Calculated properties

- α-cristobalite SiO2(101) with 4.9 single silanols per nm², reaction O-SiMe2Cl* + H2O → O-SiMe2(OH)* + HCl (co-reactant's ligand exchange; following O-H* + SiMe2Cl2 → O-SiMe2Cl* + HCl; the grafted Si is bonded to one O of the surface), 1.63 nm² cell: r2SCAN+rVV10 (remark: not checked against measurements) adsorption energy before reaction (negative if bound) -0.75 eV, reaction energy (from the separated reactants to the separated products) -0.20 eV, reaction energy (from the separated reactants to the adsorbed products, before desorption) -0.69 eV, desorption energy of the gaseous product 0.49 eV
- c-Si, tellurium–tellurium complex (TeSi–TeSi), minimum-energy configuration at every charge state: DFT-HSE06 change in formation energy at a hydrostatic volume change of -1.5% (charge +2, Fermi level at the valence band top) 241 meV, change in formation energy at a hydrostatic volume change of +1.5% (charge +2, Fermi level at the valence band top) -236 meV, change in formation energy at -2% biaxial strain in the (001) plane in the most favourable orientation (charge +2, Fermi level at the valence band top) 570 meV, change in formation energy at +2% biaxial strain in the (001) plane in the most favourable orientation (charge +2, Fermi level at the valence band top) -84 meV, change in formation energy at -1% strain under uniaxial stress along [110] in the most favourable orientation (charge +2, Fermi level at the valence band top) 214 meV, change in formation energy at +1% strain under uniaxial stress along [110] in the most favourable orientation (charge +2, Fermi level at the valence band top) -43 meV
- hydroxylated m-HfO₂(1̄11) (2.3 terminal OH and 2.3 μ-OH per nm²), band of the Mo-O stretch of O bonded to two Hf and Mo (mixed with the symmetric Hf-O stretch of O bonded to two Hf and Mo; one mode per cell) at the reacting site before the step O-MoF5* + H2O → O-MoF4(OH)* + HF (earlier: MoF6 binds at O-H and loses F as HF), A_cell = 1.3 nm²: r2SCAN+rVV10 (remark: other bonds also changed, which the equation doesn't show) mean length of the stretching bonds 1.914 Å, Cartesian force constant between the bond's two atoms (along the bond) 15.0 eV/Å², share of the named motion in the band 65 %
- substrate-free ZrO₂ film with a thickness of 6 cation layers, cut parallel to the (111) plane of the polar Pca21 crystal, polar axis c, with 1 × (OH⁻ added on the positive face and H⁺ added on the negative face), doped with 1 Si for Zr per 46 Å² cell, dopants in the outermost cation layer at the polarization's positive face: PBEsol on r2SCAN+rVV10 geometries (remark: not checked against measurements; sensitive to the arrangement of H) change on doping in the vacuum-level step (polarization's positive face minus polarization's negative face) 0.30 eV
- aqueous InF₂(H₂O)-OIn(OH)₂(H₂O) + H₃PO₄ reaction (In–O cleavage, In₂O₃ cluster model), microsolvated by 3 extra waters, 1 mol/L etchant, metal binds the entering ligand first: r2SCAN-D4/SMD//B3LYP-D4 (remark: this method missed its lab check; the metal has fewer neighbors than in many solids, so may react far more easily than its film; the metal may hold too few waters; ωB97M-V's barriers on metals are below measured ones; forms with a further bridge, which can be much lower, were left out) Gibbs energy barrier at 25 °C (largest rise from the reactants or any minimum reached first, even off the path) 24.3 kJ/mol, log10 of the Eyring rate per bond in s⁻¹ (25 °C, 1 mol/L of etchant) 8.5
- Ge in Fd3̄m, ordered P-for-Ge substitution (1 per 16 Ge sites), cell formula Ge₁₅P, SG F4̄3m, charge 0, shear plane (111), shear direction [112̄], other σij = 0: DFT-r2SCAN strain energy (at 42% shear strain) 239.8 meV/atom, strain energy (at 45.5% shear strain) 266.8 meV/atom
- unsaturated Ge bond with Ge_2Si back-bonds near the SiO₂/Si₀.₂₅Ge₀.₇₅(001) interface, Si₀.₂₅Ge₀.₇₅ being strain-free, 0.5 Å into the Si0.25Ge0.75 from interface 2, total charge 0, reaction: Ge• + H2 → Ge-H + H: DFT-HSE06 (remark: one path at one site in one model; this method missed its lab check) reaction energy from separated reactants to separated products 1.35 eV
- wurtzite GaN, fluorine–magnesium complex (FN–MgGa), charge 0, spin 1/2, about C1 symmetry, nucleus: Mg with 1 F at 1.99 Å and 3 N at 2.01 to 2.02 Å, part of the defect, 3.32 Å from the atom with the most spin: DD-PBE0 on HSE06 geometries (remark: this charge is never the stable one; the isotropic part lacks core polarization) isotropic ²⁵Mg hyperfine coupling a -1.90 MHz, axial ²⁵Mg hyperfine coupling b (A∥ = a + 2b) -0.55 MHz
- HCHO adsorbed on Ru(0001) precovered with 5.9 Cl per nm², 1.02 nm² cell: rev-vdW-DF2 net Bader charge on the adsorbate -0.55 e, work function change on adsorption 0.08 eV, highest harmonic wavenumber of the adsorbate 2985 cm-1
- hydroxylated wurtzite ZnO(0001) (5.6 bridging OH/nm²), C atom (in C4H10Al; bonded to 3 H and C; 4.0 Å above the adsorbate-free surface's top heavy atom) of reacted AlEt3 (split into C4H10Al (on O) and C2H5 (on Zn)), coverage 0.92 × 10¹⁴ cm⁻²: HSE06 ΔSCF on r2SCAN+rVV10 geometries (remark: its lab check passed, but had no case like this; the slab has an unscreened polarization field; the slab's own field lowers the top's lines by roughly 0.2 eV against the substrate's; other products may be lower) core-level C 1s binding energy (from the vacuum level of the adsorbate-free surface, calibrated to one measured line) 287.91 eV
- intermediate of the gas-phase ligand exchange Ti(CH3)2Cp2 + AlCl3 → Ti(CH3)2CpCl + AlCpCl2, spin singlet, original and newly formed bonds coexisting: ωB97X-D3(BJ) Al-C distance (bond that the reaction forms) 2.05 Å, Al-C Mayer bond order (bond that the reaction forms) 0.98
- OH-terminated α-Al₂O₃(0001) with 15.3 bridging OH nm⁻², band of the Hf-O stretch of OH bonded to Hf (one mode per cell) at the reacting site after the step O-H* + O-Hf(OH)3* → (O)2Hf(OH)2* + H2O (earlier: HfCl4 binds at O-H and loses Cl as HCl, then H2O replaces the grafted group's Cl with OH, releasing HCl (three times)), A_cell = 1.4 nm²: rev-vdW-DF2 (remark: not checked against measurements; the product may have lower forms) infrared intensity (per cell, field normal to the surface) 0.0 km/mol
- a-Sc₂O₃, one Ne atom, lowest-energy interstitial site of one cell, centre 2.47 Å from the nearest pristine host atom, shortest contact with the host Ne···O 2.54 Å: r2SCAN on r2SCAN+rVV10 geometries (remark: not checked against measurements; a learned potential made the glass) solution energy (from the free gas, negative if bound) 0.49 eV
- W on Ga's site with added H near the interface of amorphous Al2O3 on β-Ga2O3(-201), β-Ga₂O₃, d = 2.3 Å from interface 1: DFT-HSE06 (remark: one site in one model; the passivant doesn't stay bonded at the defect; its depth differs with its charge; not checked against measurements) transition level above valence band of β-Ga2O3 (+4/+3) 2.34 eV, transition level above valence band of β-Ga2O3 (+3/+2) 3.10 eV
- BaTiO₃ (perovskite, 8 f.u. cell, 4 La in place of Ba, 4 Ga in place of Ti), single special quasirandom structure, fully relaxed (zero stress), SG Cc: r2SCAN+rVV10 (remark: not checked against measurements) effective coordination number of La 11.1, largest displacement of La from its ideal site 0.11 Å, mean bond length of Ti 1.954 Å, shortest bond of Ti 1.913 Å, effective coordination number of Ti 5.9, largest displacement of Ti from its ideal site 0.06 Å
- 4H-SiC(0001) with a full H monolayer on the surface Si atoms, after 3.1 nm⁻² of the H have been replaced by Cl, reaction H(surface) + 1/2 Cl2(g) → Cl(surface) + 1/2 H2(g), A = 0.98 nm² per surface cell: RPBE//r2SCAN+rVV10 (remark: r2SCAN+rVV10 missed its lab check on metals; on the hexagonally stacked one of this polytype's two terraces) mean reaction energy (from zero up to this coverage) -1.52 eV
- amorphous oxide of In and Ga in the atomic ratio 3:1, O atom (bonded to 2 In and 1 Ga; 2.28 Å from the defect) at an O vacancy (charge +2; the missing O was bonded to 3 In and 1 Ga; nearest metals In at 2.0 Å, In at 2.0 Å, Ga at 2.2 Å, In at 2.6 Å and Ga at 3.7 Å): DFT-r2SCAN (remark: not checked against measurements; a learned potential made the glass; without the cell's charged background, about 0.2 eV higher per unit of positive charge; with the core hole its sign may differ) initial-state O 1s binding-energy shift (relative to its element's mean in the defect-free film) 0.25 eV, initial-state O 1s binding-energy shift (relative to the same atom without the defect) 0.31 eV
- 6-layer WS₂ (stacking AbA/CaC/AbA/CaC/AbA/BcB), stacking notation starts at the bottom, capitals mark anions: rev-vdW-DF2 (remark: not checked against measurements; this method probably binds layers somewhat too strongly) interlayer binding energy (per interface) 22.57 meV/Å²
- cubic Y₂O₃, fluorine–hafnium complex (FO–HfY), charge -1, spin 1/2, on the Y site with 6 O at a mean 2.28 Å, about C1 symmetry, nucleus: F with 3 Y at 2.26 to 2.38 Å, part of the defect, 2.32 Å from the atom with the most spin: r2SCAN on HSE06 geometries net spin on the atom (in its Voronoi cell) 0.004 electrons
- amorphous oxide of Ga and Zn in the atomic ratio 1:2, O atom (bonded to 2 Ga and 1 Zn; 2.85 Å from the defect) at an O vacancy (charge 0; the missing O was bonded to 3 Ga; nearest metals Ga at 1.4 Å, Ga at 1.7 Å, Ga at 2.4 Å, Zn at 3.4 Å and Zn at 3.7 Å): HSE06 on r2SCAN geometries (remark: such values missed their lab check; a learned potential made the glass; includes a lasting rearrangement of the glass) quadrupole coupling C_Q of ¹⁷O 5.58 MHz
- amorphous oxide of In and Zn in the atomic ratio 1:2, O atom (neighbours Zn at 1.89 Å (which has 3 O), Zn at 2.07 Å (4 O), In at 2.29 Å (6 O), In at 2.32 Å (5 O); 2.3 Å from the defect) at an O vacancy (charge 0; the missing O was bonded to 5 Zn; nearest metals Zn at 1.7 Å, Zn at 1.8 Å, Zn at 2.0 Å, Zn at 2.1 Å and Zn at 2.5 Å): r2SCAN with a full core hole (remark: such values missed their lab check; a learned potential made the glass; it may ionize in a larger cell) shift of the onset of the O K-edge absorption (relative to the same atom without the defect) -0.13 eV, shift of the centroid of the O K-edge absorption (relative to the same atom without the defect) 0.02 eV
- the aqueous oxidation of the Al-P bond of AlCl2(H2O)-PH2 (a cluster model of AlP) by Br2, 3 further explicit waters, etchant at 1 mol/L, multistep oxidation: r2SCAN-D4/SMD//B3LYP-D4 (remark: this method missed its lab check; the change with temperature is unreliable; rough, as its top isn't a saddle; the metal has fewer neighbors than in many solids, so may react far more easily than its film; the metal may hold too few waters; ωB97M-V's barriers on metals are below measured ones) log10 of the Eyring rate per bond in s⁻¹ (80 °C, 1 mol/L of etchant) 11.5
- Mo(110), with half a layer of O in threefold hollows (2×1), surface Mo atom (bonded to O and 10 Mo, and to 2 C of the adsorbate; 1.0 Å below the adsorbate-free surface's top heavy atom) beside intact adsorbed tricarbonyl(1,3-cyclohexadiene)ruthenium, coverage 0.89 per nm²: RPBE ΔSCF on r2SCAN+rVV10 geometries (remark: its lab check passed, but had no case like this; a bond of the surface opens) core-level Mo 3d5/2 binding energy (from the Fermi level, calibrated to one measured line) 228.28 eV, core-level Mo 3d5/2 binding-energy shift (relative to the substrate's own line) 0.39 eV
- Si₂N₂O in Cmc2₁, vanadium dopant on a silicon site, charge -2, spin 3/2, about C1 symmetry, nucleus: Si with 1 O at 1.63 Å and 3 N at 1.63 to 1.75 Å, 3.06 Å from the atom with the most spin: DFT-HSE06 (remark: the isotropic part lacks core polarization) isotropic ²⁹Si hyperfine coupling a -8.89 MHz, axial ²⁹Si hyperfine coupling b (A∥ = a + 2b) 0.48 MHz
- amorphous In-Ga oxide (In:Ga = 1:2), O atom (bonded to 1 In and 2 Ga at 1.85 to 2.10 Å) (the higher in coupling of 2 such), defect-free, quenched sample 7: DFT-r2SCAN (remark: such values missed their lab check; a learned potential made the glass) quadrupole coupling C_Q of ¹⁷O 5.20 MHz, field-gradient asymmetry η 0.42
- 8-formula-unit perovskite SrZrO₃ cell containing 1 Al in place of Zr and 1 H on interstitial sites, lowest-energy configuration found, zero stress, space group P1, pseudocubic axes with a ≤ b ≤ c: PBEsol on r2SCAN+rVV10 geometries (remark: this method missed its lab check) optical permittivity along a 4.60, optical permittivity along b 4.43, optical permittivity along c 4.59
- 2H-AlN, hafnium–yttrium complex (HfAl–YAl), charge 0, spin 1/2, about C1 symmetry, nucleus: Al with 4 N at 1.86 to 1.90 Å, 3.14 Å from the atom with the most spin: DFT-HSE06 (remark: the isotropic part lacks core polarization) principal ²⁷Al hyperfine value (smallest in size) 13.8 MHz, principal ²⁷Al hyperfine value (middle in size) 14.2 MHz, principal ²⁷Al hyperfine value (largest in size) 16.5 MHz
- clean Si(001)-2×1 with its top two layers of Ge, neutral Bi atom on Si's site, lateral cell area of 2.36 nm²: HSE06-D3(BJ)//r2SCAN+rVV10 (remark: r2SCAN+rVV10 missed its lab check; its electronic state is in doubt; may include the trapping of the dopant's carrier; the reference's carrier lies at the surface, so it depends on that one's depth) segregation energy from the ninth atomic layer to the third atomic layer (between the dimer rows) (negative if favourable) -0.56 eV, segregation energy from the ninth atomic layer to the fourth atomic layer (between the dimer rows) (negative if favourable) -0.34 eV, segregation energy from the ninth atomic layer to the fourth atomic layer (under a dimer row) (negative if favourable) -0.21 eV, segregation energy from the ninth atomic layer to the sixth atomic layer (negative if favourable) -0.20 eV
- H loss from Ni(CH₂CHCH₂)₂* to give Ni(CH₂CHCH₂)(CH₂CHCH)* and H* on the Si-terminated (111) facet of NiSi₂ already carrying 15.6 Ni adatoms per nm², lateral cell area: 1.15 nm²: optB88-vdW//rev-vdW-DF2 (remark: the same calculation in rev-vdW-DF2 missed its lab check on clean surfaces' barriers; the barrier may be too low, as DFT didn't follow the whole path; it binds differently on the clean surface) energy of the transition state less that on the clean surface, both relative to the gas -0.15 eV
- RuAl(110)/FE-Hf₀.₅Zr₀.₅O₂(001) (Pca2_1)/RuAl(110) junction at zero bias (short circuit), 8 cation planes thick, ordered alloy, CsCl-type RuAl strained to fit the film, abrupt single-domain model, polarization counted from cubic fluorite, with 1/2 O removed and 1/2 N added for each outermost cation at its top interface, polarized toward the top interface: r2SCAN+rVV10 (remark: not checked against measurements) out-of-plane zero-field polarization of the structure in the film's middle (counted from cubic fluorite) 54.9 μC/cm², electric displacement field in the film's middle 55.0 μC/cm², out-of-plane strain in the film's middle (relative to the bulk at the same in-plane lattice) -0.1 %, mean out-of-plane polar cation-anion offset in the bulk 0.29 Å
- TiN in Fm-3m, randomly placed Ru atoms on Ti sites, 2.9 per 100 lattice sites, or 6% of the Ti sites: r2SCAN on PBEsol geometries density of states at the Fermi level 0.40 states/(eV atom)
- gas-phase dissociative ionization e⁻ + HfCpBr2 → HfCpBr⁺ + Br + 2 e⁻: CCSD(T)//ωB97X-D3(BJ) (remark: not checked against measurements) thermochemical threshold energy at 0 K 11.08 eV